First-principles data

## CaGa₂Te₄ (I4̄, #82)
r2SCAN results
atomic volume: 34.3 Å^3/atom

## ordered GaTe₀.₅Se₀.₅ (P6₃mc, #186)
the study of doping limits (r²SCAN+rVV10, against HSE06's band edges) results
p-type Fermi-level pinning energy above the valence-band maximum: -0.75 eV

## Mo₃GaSi₅ (100) (Fmm2, #42)
r2SCAN results
vacuum work function: 4.05 eV

## La₃Co₄Si₄I (I4̄m2, #119)
r²SCAN, with faces that a learned potential relaxed and DFT didn't results
E_form of a 5 nm particle from MLFF-relaxed slabs not re-relaxed in DFT: -0.630 eV per atom